DFT results

At the CAM-B3LYP level, rhombohedral Hg2Zn4S5Se (R3m, rhombohedral) (+2% equibiaxial strain in (0001), other strain components zero) shows a theoretical electronic band gap of 4.0 eV.
At the MS1 level, tetragonal Sr2CdO2ClBr (I4mm, tetragonal) (at the lattice parameters of Sr2ZnO2ClBr) shows a theoretical smallest direct gap of 2.214 eV.
At the rVV10 level, SbN2SeS (C2/m) shows an E_form of -0.1 eV atom⁻¹.
According to DFT-HSE06, LaThN2I (P21/m) (at 2 GPa) has a theoretical electronic band gap of 2.9 eV.
According to DFT-PBEsol, trigonal RaSr2Se3 (P-3m1, trigonal) ((11-20)-plane biaxial strain: +1%) has a lowest optical phonon frequency at Γ (imaginary shown as negative) of 55.83 cm-1, a mean clamped-ion dielectric constant of 5.411 and a long-wavelength index of refraction (isotropic average) of 2.326.
According to DFT-r2SCAN, HgCd4SeTe4 (R3m) (-0.75% biaxial strain in the (0001) plane) has an energy difference ΔE with respect to the unstrained lattice of 0.888 meV atom⁻¹ and an average in-plane normal stress (+ tensile, − compressive) of -0.562 GPa.
According to DFT-r2SCAN, tetragonal Hf3Cu2Zn (P4/mmm, tetragonal) has a theoretical electronic band gap of 0.0 eV.
At the DFT-HSE06 level, monoclinic BeZn2Ge3As6 (C2, monoclinic) shows an E_form of -0.2 eV atom⁻¹.
At the B1WC level, tetragonal ordered CdSe0.5Te0.5 (P-4m2, tetragonal) shows a theoretical smallest direct gap of 1.249 eV.
At the AM05 level, cubic Ba3ZnO (Pm-3m, cubic) shows a near-Fermi-level density of states (DOS, window half-width ≈ 0.2 eV) of 1.018 states/eV per atom.
According to DFT (LDA), Heusler Co2MnGa (+4.5% [111] uniaxial strain) has a near-Fermi-level density of states (DOS, window half-width ≈ 0.2 eV) of 0.547 states/eV per atom, an average Fermi velocity of 1.825 10⁵ m/s, a spin polarization near EF of 83.08 %, a maximum local spin moment of 2.540 μ_B, an energy difference ΔE with respect to the unstrained lattice of 23.51 meV atom⁻¹ and a uniaxial stress (+ tensile, − compressive) of 14.76 GPa. As measured, unstrained Co2MnGa (L21, Fm-3m) has an ordered moment of 3 μB (for Mn).
According to rVV10, tetragonal Cu2Bi2O2SSe (P4mm, tetragonal) has a G_VRH of 29.40 GPa, a VRH Young's modulus of 78.22 GPa, a second-order elastic constant C11 of 136.8 GPa, a second-order elastic constant C12 of 56.83 GPa and a second-order elastic constant C13 of 55.89 GPa.
At the DFT-HSE06 level, cubic AlN (F-43m, cubic) shows a theoretical electronic band gap of 4.6 eV. In experiments on it, the band gap is 5.34 eV (zincblende).
At the DFT-HSE06 level, rhombohedral TaV2MoO6 (R3, rhombohedral) (external pressure of 2.5 GPa) (remark: doubtful) shows a maximum local spin moment of 2.501 μ_B.
According to mBEEF, MoPt2-type VPt2 (+2% equibiaxial strain in (001), other strain components zero) has a near-Fermi-level density of states (DOS, window half-width ≈ 0.2 eV) of 0.683 states/eV per atom, an average Fermi velocity of 4.693 10⁵ m/s, an energy difference ΔE with respect to the unstrained lattice of 22.34 meV atom⁻¹ and an average in-plane normal stress (+ tensile, − compressive) of 11.80 GPa.
At the DFT-r2SCAN level, hexagonal TiTaAlC (P63mc, hexagonal) shows a near-Fermi-level density of states (DOS, window half-width ≈ 0.2 eV) of 0.334 states/eV per atom.